Simulation summary

Calculations on HoNiAl [P-62m] with r2SCAN yield a volumetric mass density of 7.87 g/cm³, a ΔE vs. competing phases of 7 meV/atom and an electronic DOS g(EF) of 0.76 per eV per atom.
Calculations on antiperovskite Ca₃PbO with r2SCAN+rVV10 yield a volumetric mass density of 5.10 g/cm³, a ΔE vs. competing phases of -56 meV/atom and an E_coh per atom of 4.32 eV atom⁻¹.
With r2SCAN, we obtain for Cd₂ZnSe₃ [Cmc2₁] a volumetric mass density of 5.47 g/cm³, a ΔE vs. competing phases of 11 meV/atom and an E_coh per atom of 2.65 eV atom⁻¹.
Calculations on ZnMoO4 [C2/m] with r2SCAN+U yield a volumetric mass density of 4.65 g/cm³ and a ΔE vs. competing phases of 19 meV/atom. When ZnMoO4 (P-1) is measured, the density is 4.34 g/cm³.
With r2SCAN+rVV10, we obtain for KHf2Te6 [Amm2] a volumetric mass density of 6.91 g/cm³, a ΔE vs. competing phases of 21 meV/atom, an E_coh per atom of 4.13 eV atom⁻¹ and an electronic DOS g(EF) of 0.12 per eV per atom.
Calculations on Y₁₀C₃Bi₄ [I4/mmm] with r2SCAN yield a volumetric mass density of 6.90 g/cm³, a ΔE vs. competing phases of 12 meV/atom, an E_coh per atom of 5.05 eV atom⁻¹ and an electronic DOS g(EF) of 0.61 per eV per atom.
With r2SCAN, we obtain for YMn₂GeSi [I4mm] a volumetric mass density of 5.72 g/cm³, a ΔE vs. competing phases of 4 meV/atom, an E_coh per atom of 4.43 eV atom⁻¹ and an electronic DOS g(EF) of 0.69 per eV per atom.
With r2SCAN, we obtain for Pt₃Sb [I4/mmm] a volumetric mass density of 17.35 g/cm³, a ΔE vs. competing phases of 158 meV/atom, an E_coh per atom of 4.98 eV atom⁻¹ and an electronic DOS g(EF) of 0.55 per eV per atom.
Calculations on NaTlTe [Pnma] with r2SCAN+rVV10 yield a volumetric mass density of 6.29 g/cm³, a ΔE vs. competing phases of 11 meV/atom and an E_coh per atom of 2.71 eV atom⁻¹.
Calculations on ordered ZnTe₀.₅Se₀.₅ [R3m] with r2SCAN+rVV10 yield a volumetric mass density of 5.55 g/cm³, a ΔE vs. competing phases of 31 meV/atom and an E_coh per atom of 2.79 eV atom⁻¹.
Calculations on Y₈TcSi₇O₂₈ [P1] with PBE0 yield a volumetric mass density of 4.19 g/cm³ and a ΔE vs. competing phases of 59 meV/atom.
Calculations on Ca₂Ag₇ [Cmcm] with r2SCAN yield a volumetric mass density of 7.53 g/cm³, a ΔE vs. competing phases of -23 meV/atom, an E_coh per atom of 2.91 eV atom⁻¹ and an electronic DOS g(EF) of 0.34 per eV per atom.
With r2SCAN, we obtain for Pd₃Cu₃Ga₂ [P-4m2] a volumetric mass density of 10.07 g/cm³, a ΔE vs. competing phases of 32 meV/atom, an E_coh per atom of 4.09 eV atom⁻¹ and an electronic DOS g(EF) of 0.26 per eV per atom.
With r2SCAN, we obtain for InNbO₄ [C2/m] a volumetric mass density of 5.26 g/cm³, a ΔE vs. competing phases of 45 meV/atom and an E_coh per atom of 5.83 eV atom⁻¹.
With r2SCAN, we obtain for VCoSi [Pnma] a volumetric mass density of 6.41 g/cm³, a ΔE vs. competing phases of -31 meV/atom and an E_coh per atom of 5.22 eV atom⁻¹.
Calculations on ZrMn2 [R-3m] with r2SCAN yield a volumetric mass density of 6.72 g/cm³, a ΔE vs. competing phases of 34 meV/atom, an E_coh per atom of 4.19 eV atom⁻¹ and an electronic DOS g(EF) of 0.80 per eV per atom.
With PBEsol, we obtain for 6H-LiBa₃Ir₂O₉ a volumetric mass density of 7.85 g/cm³, a ΔE vs. competing phases of -16 meV/atom and an electronic DOS g(EF) of 0.53 per eV per atom.
With r2SCAN, we obtain for BaAc8Ir4 [C2/m] a volumetric mass density of 8.70 g/cm³, a ΔE vs. competing phases of -1 meV/atom, an E_coh per atom of 5.13 eV atom⁻¹ and an electronic DOS g(EF) of 0.57 per eV per atom.
With r2SCAN, we obtain for ZnGa₂GeN₄ [Pmn2₁] a volumetric mass density of 6.09 g/cm³, a ΔE vs. competing phases of -1 meV/atom and an E_coh per atom of 4.27 eV atom⁻¹.
Calculations on Dy₄Cu₃Ga [R-3m] with r2SCAN yield a volumetric mass density of 9.04 g/cm³, a ΔE vs. competing phases of 31 meV/atom and an electronic DOS g(EF) of 0.55 per eV per atom.
With r2SCAN, we obtain for η-Mn₃N₂ [I4/mmm] a volumetric mass density of 6.05 g/cm³, a ΔE vs. competing phases of -47 meV/atom, an E_coh per atom of 4.44 eV atom⁻¹ and an electronic DOS g(EF) of 0.28 per eV per atom.
Calculations on MgPt [P2₁3] with r2SCAN yield a volumetric mass density of 11.36 g/cm³, an E_coh per atom of 4.45 eV atom⁻¹ and an electronic DOS g(EF) of 0.383 per eV per atom.
Calculations on TiV₃Ga₂C₂ [P3m1] with r2SCAN yield a volumetric mass density of 6.21 g/cm³, an E_coh per atom of 5.60 eV atom⁻¹ and an electronic DOS g(EF) of 0.435 per eV per atom.
Calculations on HoPtGa [Pnma] with r2SCAN yield a volumetric mass density of 12.44 g/cm³, a ΔE vs. competing phases of -70 meV/atom and an electronic DOS g(EF) of 0.48 per eV per atom.